We ran rev-vdW-DF2//r²SCAN+rVV10 on the reaction Hf(NMe2)4 → HfC8H24N4(H)* (in which the surface's O-H bond parts, with what it took from the surface in brackets; Hf(NMe2)4 = tetrakis(dimethylamido)hafnium) at a full inhibitor layer of hexanethiol (bound by HexSH + OH* → C6H13S* + H2O; 4.2 per nm²), less one molecule per cell, on amorphous HfO₂ film surface with an areal OH density of 6.7/nm² (1.19 nm² cell) (remark: not checked against measurements; one patch of a glass that a learned potential made; the reference layer relaxed to a lower form) and found that its energy of the adsorbed products relative to the separated reactants is -0.87 eV. We ran rev-vdW-DF2 on MoN(CO)(a) → Mo(CO)(a) + N(a) on the Mo(110) facet (remark: this method puts whole depositions too far uphill) and found that its energy of reaction with all species adsorbed separately is 0.43 eV. We ran RPBE//rev-vdW-DF2 on dissociation of adsorbed CH₃O into HCHO* and H* on Al-terminated Al₃Ta(110) (remark: not checked against measurements) and found that its energy of reaction with all species adsorbed separately is 1.45 eV. When the reaction [C6H6N]* + HfCl4 → Cl* + [C6H6N]HfCl3 at a full inhibitor layer of aniline (bound by aniline + OH* → C6H6N* + H2O; 4.2 per nm²) on Cu₂O(100) with 5.6 bridging OH per 100 Å² (model for the native oxide on copper) (1.43 nm² cell) is calculated with rev-vdW-DF2//r²SCAN+rVV10 (remark: not checked against measurements; in the adsorbed product the ligand only bridges to the surface), the energy of the adsorbed products relative to the separated reactants is 0.78 eV. When the reaction PF* → F* + P* on Al/Rh-terminated RhAl(110) is calculated with rev-vdW-DF2 (remark: not checked against measurements), the energy of reaction with all species adsorbed separately is -0.07 eV. When the reaction SbH3(g) → SbH2* + H* (dissociative adsorption) at two top atoms that surface each other across a trough (bare Si and bare Si) on otherwise H-terminated Si(110) (1.25 nm² cell) is calculated with rev-vdW-DF2//r²SCAN+rVV10 (remark: not checked against measurements), the product energy referenced to the separated reactants is -2.66 eV. When the reaction Ru(tmm)(CO)* → Ru(CO)* + tmm* on Al-terminated RuAl(100) (tmm: trimethylenemethane) is calculated with r²SCAN+rVV10//rev-vdW-DF2 (remark: this method puts whole depositions too far uphill), the energy of reaction with all species adsorbed separately is 0.49 eV. When Al(N(CH₃)₂)(Me-amd)* → Al(N(CH₃)₂)* + Me-amd* on the Al/Co-terminated CoAl(110) surface (Me-amd: N,N'-dimethylacetamidinate) is calculated with rev-vdW-DF2 (remark: this method puts whole depositions too far uphill), the energy of reaction with all species adsorbed separately is 0.18 eV. When the reaction Cl* + H* → HCl(g) (recombinative desorption) at the two atoms of one dimer (Ge-Cl and Ge-H) on otherwise clean Ge0.875Sn0.125(001)-2×1, strained to the lattice of Ge (−1.9%) (2.56 nm² cell) is calculated with rev-vdW-DF2//r²SCAN+rVV10 (remark: not checked against measurements; one random arrangement of the alloy), the reaction energy to the separated products is 1.52 eV, the E_rxn, adsorbed final state, no desorption is 1.29 eV and the desorption energy of the volatile product is 0.23 eV. We ran r²SCAN+rVV10 on the reaction [C4H9O3P]H* + HfCl4 → [C4H9O3P]HfCl3* + HCl at a full inhibitor layer of butylphosphonic acid (bound by BuPO3H2 → PC4H10O3* + ½ H2; 5.6 per nm²), less one molecule per cell, on pristine TiN(100) (1.78 nm² cell) (remark: not checked against measurements) and found that its energy of the adsorbed products relative to the separated reactants is 0.72 eV. We ran optB88-vdW//rev-vdW-DF2 on the elementary step Ru(CH₂CHCHCH₂)(CO)* + * → Ru(CO)* + CH₂CHCHCH₂* on Ru(0001) (remark: this method puts whole depositions too far uphill) and found that its energy of reaction with all species adsorbed separately is 0.24 eV. When the reaction O-H* + Ti(NMe2)4 → O-Ti(NMe2)3* + HNMe2 (Ti(NMe2)4 = tetrakis(dimethylamido)titanium) at a full inhibitor layer of butanethiol (bound by BuSH + OH* → C4H9S* + H2O; 2.7 per nm²) on amorphous TiO₂ film surface with an areal OH density of 4.1/nm² (1.46 nm² cell) is calculated with HSE06-D3(BJ)//r²SCAN+rVV10 (remark: not checked against measurements; a surface atom is drawn up, over an unknown barrier; one patch of a glass that a learned potential made; the separated products may be too high), the overall energy change of reaction from isolated reactants to isolated products is -0.75 eV. When the reaction O-H* + Hf(NMe2)4 → O-Hf(NMe2)3* + HNMe2 (Hf(NMe2)4 = tetrakis(dimethylamido)hafnium) at a full inhibitor layer of butanoic acid (bound by nPrCOOH + OH* → C4H7O2* + H2O; 3.4 per nm²), less one molecule per cell, on amorphous SiO₂ film surface with an areal OH density of 4.1/nm² (1.45 nm² cell) is calculated with HSE06-D3(BJ)//r²SCAN+rVV10 (remark: not checked against measurements; one patch of a glass that a learned potential made; the slab has a lower form), the energy of the adsorbed products relative to the separated reactants is -2.76 eV and the overall energy change of reaction from isolated reactants to isolated products is -1.89 eV. We ran optB88-vdW//rev-vdW-DF2 on the reaction Ir(EtCp)* → Ir* + (EtCp)* on Ir(211) (remark: this method puts whole depositions too far uphill) and found that its energy of reaction with all species adsorbed separately is 0.04 eV. When CH₂CCHC* + O* → CHCCHC* + OH* on Rh(111) is calculated with r²SCAN+rVV10//rev-vdW-DF2 (remark: not checked against measurements; the slab's lower magnetic state isn't used), the energy of reaction with all species adsorbed separately is 0.22 eV. We ran r²SCAN+rVV10//rev-vdW-DF2 on HCl* → Cl* + H* on the Si-terminated PtSi(011) surface (b < a < c setting) (remark: not checked against measurements) and found that its energy of reaction with all species adsorbed separately is -2.29 eV.